Calculated properties

With LDA, we obtain for LiCrTiO4 [No. 74] (+2.4% biaxial strain in (010), no Poisson relaxation) a maximum spin magnetic moment on a single atom of 2.491 μB.
With LDA, we obtain for YCrO3 [No. 167] ((0001) plane strained biaxially by -0.5%) a maximum spin magnetic moment on a single atom of 2.457 μB. Experimentally, unstrained YCrO3 (Pnma) has an ordered moment of 2.96 μB (for Cr, 4.2 K).
Calculations on Na3MnCPO7 [P21/m] (-0.8% uniaxial strain along [010]) with PBEsol yield a maximum spin magnetic moment on a single atom of 4.373 μB, a strain-induced change in total energy of 0.266 meV atom⁻¹ and a σ (uniaxial, tension positive) of -0.693 GPa.
With PBE, we obtain for LuFe2O4 [No. 166] (↑↓↑↓ spin stacking of (10-10) planes) a maximum spin magnetic moment on a single atom of 3.639 μB.
With HSE06, we obtain for LiCrPBr [P3m1] (+4.5% biaxial strain in the (0001) plane) a maximum spin magnetic moment on a single atom of 3.338 μB.
Calculations on Cs2AgMn3F12 [R-3m] with PBE+U yield a maximum spin magnetic moment on a single atom of 3.870 μB.
Calculations on NaCaNiF6 [No. 163] with r2SCAN yield a maximum spin magnetic moment on a single atom of 2.220 μB.
Calculations on CrNbO4 [No. 119] ((001) plane strained biaxially by +2%) with revTPSS yield a maximum spin magnetic moment on a single atom of 2.797 μB.